Calculated properties

Task: estimate the r2SCAN+U result for TcCuO4 in Fd-3m, No. 227.
Answer: density ρ 4.70 g/cm^3 and decomposition energy (negative if stable) 44 meV/atom

Q: What does r2SCAN+rVV10 give for PdNiP4 in P21/c, No. 14?
A: The density ρ is 5.51 g/cm^3, the decomposition energy (negative if stable) is 44 meV/atom, the E_coh is 4.35 eV atom⁻¹ and the N(EF) is 0.05 per eV per atom.

Task: estimate the r²SCAN result for AlSrGeH in P3m1, No. 156.
Answer: formation energy from the elements -0.6 eV atom⁻¹

Q: What does r²SCAN give for GaZn2Ta in P4/mmm, No. 123?
A: The average volume per atom is 15 Å³ per atom.

Task: estimate the r²SCAN result for Ca2Ba8Li6NF23 in I4/mmm, No. 139.
Answer: bulk modulus 69 GPa

Task: estimate the r²SCAN result for the (010) ZnCu2SiS4 surface in Pc, No. 7.
Answer: specific surface energy 0.4 J m-2

Task: estimate the r²SCAN result for Au12V36C25 in Cm, No. 8.
Answer: site magnetic moment (max.) 2.36 μB, saturation magnetic polarisation Js 0.00 T, absolute value of the spin polarization at EF 0.00 % and energy advantage of parallel spin alignment over the best alternative arrangement -65 meV per magnetic atom

Q: What does r²SCAN give for La2NaSbO6 in P21/c, No. 14?
A: The shear modulus is 55 GPa and the elastic modulus is 140 GPa.

Q: What does HSE06+D3 give for HfP2S6 in R3, No. 146?
A: The average volume per atom is 22 Å³ per atom.

Task: estimate the r²SCAN result for Ca2MgTaO5F in Pc.
Answer: average volume per atom 12 Å³ per atom

Task: estimate the HSE result for Cs4Ga2NH4O2F7 in P1, No. 1.
Answer: theoretical min. direct gap 5.07 eV, theoretical fundamental gap including spin–orbit effects 5.07 eV, density ρ 4.05 g/cm^3 and decomposition energy (negative if stable) 72 meV/atom

Q: What does r²SCAN give for IrRh5Se8 in P2/m, No. 10?
A: The formation energy from the elements is -0.5 eV atom⁻¹.

Q: What does a learned potential, on slabs that it relaxed and DFT didn't give for Bi3La5 in P63/mcm, No. 193 (face: (0 0 1))?
A: The average surface energy of the equilibrium crystal shape from slabs relaxed with a machine-learned potential rather than DFT is 0.95 J m-2, the area fraction of the dominant facet family in the Wulff shape (MLIP-relaxed slabs, no DFT relaxation) is 39 %, the equilibrium crystal shape (ECS) flatness (slabs relaxed by ML potential, not DFT) is 1.08, the equilibrium crystal shape (ECS) elongation from MLFF-relaxed slabs without DFT relaxation is 1, the Wulff shape sphericity (MLIP-relaxed slabs, no DFT relaxation) is 0.96 and the A({001})/A_total in the Wulff construction (slabs relaxed by MLIP only, not DFT) is 2 %.

Task: estimate the PBE0 result for ordered Na0.5Li0.5CaLuSiO4F2 in Fdd2, No. 43.
Answer: total magnetic moment per atom 0.0 μB/atom

Task: estimate the r²SCAN result for Heusler InAg2La.
Answer: formation energy from the elements -0.4 eV atom⁻¹

Task: estimate the r²SCAN result for UY3Ge3 in R3c, No. 161.
Answer: density ρ 6.86 g/cm^3, E_coh 5.03 eV atom⁻¹ and N(EF) 0.124 per eV per atom

Q: What does r2SCAN+rVV10 give for BiBa2RbO in P4/mmm, No. 123?
A: The average volume per atom is 32 Å³ per atom.

Q: What does r²SCAN give for SnTiRh2 in P4/mmm, No. 123?
A: The shear modulus is 60 GPa and the elastic modulus is 164 GPa.

Task: estimate the r²SCAN result for a neutral O vacancy in Ba2Zr2O5 in P4/mmm.
Answer: vacancy-induced change in total magnetic moment 0.00 μB

Task: estimate the RPBE result for the (10-14) Zr9C4O2 surface in P-3c1, No. 165.
Answer: RPBE ΔE_ads(*H) -1.11 eV

Task: estimate the r2SCAN+rVV10 result for La2Se2S in Pnma, No. 62.
Answer: density ρ 5.76 g/cm^3, decomposition energy (negative if stable) 11 meV/atom and E_coh 5.80 eV atom⁻¹

Q: What does HSE give for ZnSnB2O6 in R-3, No. 148?
A: The average volume per atom is 10 Å³ per atom.

Task: estimate the the study of a defect (r2SCAN, against HSE06's band edges) result for the hydrogen interstitial (H_i) in rhombohedral Al4C3 in R-3m, No. 166.
Answer: defect formation energy E_f (EF at midgap, most favorable chemical potentials) 1.34 eV

Q: What does r²SCAN give for Tc3P in C2/m, No. 12?
A: The density ρ is 10.16 g/cm^3, the E_coh is 5.89 eV atom⁻¹ and the N(EF) is 0.59 per eV per atom.

Q: What does r2SCAN+rVV10 give for the (10-1) surface of Mg3Rh2Cu2CdSb4 in Pm?
A: The specific surface energy is 0.9 J m-2.

Q: What does r2SCAN+rVV10 give for ordered CaTe0.5Se0.5 in Pmmn, No. 59?
A: The average volume per atom is 29 Å³ per atom.

Task: estimate the rev-vdW-DF2 result for arsenopyrite-type RhSb2.
Answer: total magnetic moment per atom 0.0 μB/atom

Task: estimate the r²SCAN result for the (001) alpha-YSF surface.
Answer: IP 6.9 eV

Task: estimate the r2SCAN+rVV10 result for the (110) Zn2SiO4 phase II surface.
Answer: IP 7.7 eV

Q: What does the study of adsorption in HSE06 (starting from r2SCAN+rVV10's structures) give for the (100) AlNaGeTe4 surface in I-4, No. 82 (slab: large)?
A: The hybrid-DFT (HSE06) adsorption energy for *H is 0.55 eV.

Q: What does HSE give for Mn4Se3Br2 in P-3m1, No. 164?
A: The theoretical VBM–CBM gap is 1.2 eV.

Task: estimate the optB86b-vdW result for AuSb16F47 in P1, No. 1.
Answer: average volume per atom 16 Å³ per atom